DFT results

Q: What does GFN1-xTB (tight binding) give for a neutral Ge vacancy (next to 4 Ge) in Si4Ge3Sn (P3m1) (32-atom cell)?
A: The density of states within about 0.4 eV of the Fermi level is 0.304 states/eV per atom.

Task: estimate the DFT (PBE) result for a neutral Re-site vacancy (V_{Re}) in hexagonal ReRu3 (P63/mmc) (cell size N_atoms = 24).
Answer: density of states within about 0.4 eV of the Fermi level 0.894 states/eV per atom

Task: estimate the DFT (PBEsol) result for an Au substitutional on Co (Au_{Co}) in tetragonal CoHfPt6 (P4/mmm) (1-in-4 replacement).
Answer: density of states within about 0.4 eV of the Fermi level 0.961 states/eV per atom, spin polarisation near the Fermi level -8.71 %, net spin moment of the cell 3.156 μB and largest spin moment on one atom 2.175 μB

Q: What does PBE+D3(BJ) give for a neutral Ti-site vacancy (V_{Ti}) in trigonal PtSe4Ti (P-3m1) (cell size N_atoms = 24)?
A: The density of states within about 0.4 eV of the Fermi level is 0.387 states/eV per atom.

Task: estimate the DFT (PBEsol) result for monoclinic AsB6Ga (C2).
Answer: density of states within about 0.4 eV of the Fermi level 0.133 states/eV per atom

Q: What does DFT (PBEsol) give for an Ag substitutional on Au (Ag_{Au}) in rhombohedral AuPd (R-3m) (1-in-16 replacement) (remark: doubtful)?
A: The density of states within about 0.4 eV of the Fermi level is 0.645 states/eV per atom.

Q: What does optB86b-vdW give for orthorhombic Ag4Cu2GaSn (Amm2)?
A: The density of states within about 0.4 eV of the Fermi level is 0.301 states/eV per atom.

Q: What does r2SCAN meta-GGA give for a N substitutional on C (N_{C}) (site 2 of 2) in monoclinic Al2C3Zr5 (C2/m) (1-in-9 replacement)?
A: The density of states within about 0.4 eV of the Fermi level is 0.290 states/eV per atom.